Calculated properties

Crystal	Symmetry	Method	Result
cubic Ge₃TaC	Pm3̄m	PET-MAD-S 1.6 (machine-learned potential)	maximum zone-centre phonon frequency ω_max of the modelled cell 320.1 cm-1
cubic CeSn₃O₈	Pm3̄m	optPBE-vdW	maximum zone-centre phonon frequency ω_max of the modelled cell 622.2 cm-1
monoclinic MgAs₂P₂	P2₁/c	HSE06	maximum zone-centre phonon frequency ω_max of the modelled cell 441.5 cm-1; alloy formation enthalpy from the P21/c parent compounds MgP₄ and MgAs₄ 34.67 meV per atom
In2GaBP4	Pmm2	PET-OMAD-S (machine-learned potential)	maximum zone-centre phonon frequency ω_max of the modelled cell 627.5 cm-1